Compound  Space group  System  Functional  Remark  Result
clean (110) surface of molybdenum  -  C atom (bonded to 3 C and Hf; one of 2 alike) of intact adsorbed Hf(MeCp)2Me(OMe), coverage = 0.65/nm2  RPBE ΔSCF on r²SCAN+rVV10 geometries  its lab check passed, but had no case like this; partly dissociated, with a bond stretched by over 18%; at best metastable, as a reacted form is lower  C 1s core-level binding energy (CLBE, Fermi-level reference, aligned to one measured peak) 285.00 eV
reaction Rh(CH2CHCHCH2)(Cp)* → Rh(CH2CHCHCH2)* + (Cp)* on Rh(211) precovered with 1.7 (Cp) per nm²  -  periodic surface cell of 1.78 square nanometres  optB88-vdW//rev-vdW-DF2  the same calculation in rev-vdW-DF2 missed its lab check on clean surfaces' barriers; the layer rearranges into a higher form than its reference, and a lower one may exist; the search may have missed a lower arrangement of the layer  activation energy from the adsorbed reactant 0.18 eV; E<sub>TS</sub> − E(gas-phase reactant) -2.54 eV
HZO  Pc, No. 7  C at the O position adjacent to La at the Zr position, polar orthorhombic phase, Hf and Zr in alternate (001) planes, charge 0, spin 1/2, on the O site with 1 Hf and 2 Zr at a mean 2.11 Å, about C1 symmetry, nucleus: Zr with 7 O at 2.00 to 2.45 Å and 1 C at 2.18 Å, 2.18 Å from the atom with the most spin  DD-PBE0 on HSE06 geometries  the isotropic part lacks core polarization  Zr-91 spin-dipolar hyperfine constant A<sub>dip</sub> (A∥ = A<sub>iso</sub> + 2A_dip) -4.21 MHz
a rearranged form of bare C54-TiSi2(001), after adsorbing 15.3 F per nm²  -  1.57 nm² cell  RPBE//r²SCAN+rVV10  a rebuilt layer, which a real surface needn't reach  work function 5.33 eV; change in work function from the unmodified surface 1.03 eV
amorphous Ga-Zn oxide (Ga:Zn = 1:1)  -  Zn atom (bonded to 4 O; 3.92 Å from the defect) at an O vacancy with one H 2.4 Å away (charge -1; as H on metal; the missing O was bonded to 1 Ga and 2 Zn; the metals nearest to the vacant site are Ga at 1.4 Å, Zn at 1.6 Å, Zn at 1.7 Å, Ga at 3.3 Å and Ga at 3.4 Å)  r2SCAN meta-GGA  not checked against measurements; a learned potential made the glass; metals trap two of the electrons; without the cell's charged background, about 0.2 eV higher per unit of positive charge; with the core hole its sign may differ  initial-state Zn 1s core-level binding energy shift relative to the Zn average in the defect-free film 0.12 eV; Zn 1s binding energy shift in the initial-state approximation, relative to the same atom without the defect 0.02 eV
baddeleyite (zirconia)  -  Si at the Zr position adjacent to Si at the Zr position, most stable configuration of each charge state  HSE06 hybrid DFT  not checked against measurements  lowest eigenvalue of the elastic dipole tensor in charge state 0 (positive for lattice expansion) -24.6 eV; intermediate principal elastic dipole component, charge 0 (sign convention: positive = expansive) -10.8 eV; elastic dipole tensor, max. principal value (q = 0, > 0 for expansion) 1.8 eV
amorphous SiO2 with 4.1 OH per nm²  -  C atom (in C6H18N3Ta; bonded to 3 H and N; one of 6 alike) of the adsorbed product of the step O-H* + O-Ta(NMe2)4* → (O)2Ta(NMe2)3* + HNMe2 (earlier: Ta(NMe2)5 binds at O-H and loses NMe2 as HNMe2), coverage 0.69 per nm²  r²SCAN ΔSCF on r²SCAN+rVV10 geometries  its lab check passed, but had no case like this; one small patch, and a learned potential made the glass; the surface is metastable, as it has a lower form; the product may have lower forms  C 1s BE (vs. E<sub>vac</sub> of the adsorbate-free surface, one-point calibration to experiment) 290.91 eV
2×1-reconstructed (100) face of germanium with each row consisting of identically oriented SH–Ge–Ge–H dimers  -  band of the S-H stretch of weakly hydrogen-bonded SH bonded to Ge (one mode per cell) at the reacting site before the step S-H* + SiMe3(NMe2) → S-SiMe3* + HNMe2, slab model with a cell area of 1.3 nm²  rev-vdW-DF2  -  harmonic vibrational frequency 2484 cm-1
gaseous Ru(NH2)  -  name: amidoruthenium  binary-encounter-Bethe (BEB) theory on G0W0 levels//ωB97X-D3(BJ)  not checked against measurements  total ionisation cross section σ<sub>ion</sub> for 50 eV electrons 11.3 Å²; total ionisation cross section σ<sub>ion</sub> for 70 eV electrons 11.6 Å²; total ionisation cross section σ<sub>ion</sub> for 100 eV electrons 11.1 Å²; total ionisation cross section σ<sub>ion</sub> for 200 eV electrons 8.80 Å²; total ionisation cross section σ<sub>ion</sub> for 500 eV electrons 5.19 Å²; total ionisation cross section σ<sub>ion</sub> for 1000 eV electrons 3.15 Å²
nickel at a Σ7 (0001) twist boundary in hexagonal close-packed ruthenium  -  occupying Ru lattice sites, 0.75 solutes per nm²  r2SCAN meta-GGA  -  closest Ni-Ru approach 2.44 angstrom; QTAIM (Bader) atomic charge of the Ni solute 0.00 e; dilation normal to the GB plane relative to the clean GB -0.01 angstrom
monoclinic HfO2  P21/c  Ag on Hf's site, charge +2, spin 1/2, about C1 symmetry, nucleus: O with 1 Ag at 2.10 Å and 3 Hf at 2.23 to 2.50 Å, 2.56 Å from the atom with the most spin  r²SCAN on HSE06 geometries  -  e²qQ/h for ¹⁷O -7.27 MHz; Voronoi spin population of the atom 0.074 electrons
rutile TiO2 with 2 In for Ti and 2 interstitial H in 8 formula units  -  lowest arrangement found, stress-free, space group Pm  r²SCAN+rVV10  not checked against measurements; another form of the cell is lower in this method  average length of the bonds to titanium 1.944 angstrom; minimum Ti bond distance d<sub>min</sub> 1.870 angstrom; effective coordination number of Ti 5.5; maximum atomic displacement of Ti relative to its ideal position 0.21 angstrom; average length of the bonds to indium 2.150 angstrom; minimum In bond distance d<sub>min</sub> 2.133 angstrom
the gas-phase protolysis Ti(N(CH3)2)2Cl2 + N2H4 → Ti(N(CH3)2)2(NH2NH)Cl + HCl  -  -  r²SCAN-D4//ωB97X-D3(BJ)  the same calculation in ωB97M-V missed its lab check on activation energies; DFT didn't confirm the whole path  enthalpy change at 298 K from the separated reactants to the singlet activated complex of step 1 of 2 1.9 kJ mol⁻¹
rutile germanium dioxide  P4<sub>2</sub>/mnm, No. 136  vanadium at the Ge position, charge -1, spin 1, about D2h symmetry, nucleus: V with 6 O at 1.97 Å, part of the defect and with the most spin  DD-PBE0 on HSE06 geometries  transition-metal guests' couplings missed their lab check; the orbital term is left out, and may be large  Fermi contact contribution to the ⁵¹V hyperfine coupling -124 MHz; axial anisotropy (A<sub>∥</sub> − A<sub>iso</sub>)/2 of the ⁵¹V hyperfine tensor 35.5 MHz
homogeneous gas-phase protolytic reaction between InCl<sub>2</sub>I and HI producing InClI<sub>2</sub> and HCl  -  -  ωB97M-V//ωB97X-D3(BJ)  this method missed its lab check on activation energies  298 K activation enthalpy for the singlet channel measured from the separated-reactant asymptote -9.9 kJ mol⁻¹
SiO<sub>2</sub> on polar 4H-SiC surfaces  -  added F atom (bonded to 1 Si at 1.75 Å; 0.6 Å into the amorphous SiO2 from the interface at the Si face (0001) of 4H-SiC) at an O vacancy with added F (charge -1; 0.8 Å into the amorphous SiO2 from the interface at the Si face (0001) of 4H-SiC) in a stack  HSE06 hybrid DFT  one small model of the interface; the passivant doesn't stay bonded at the defect  ground-state intrinsic atomic orbital charge q<sub>IAO</sub> of F -0.56 e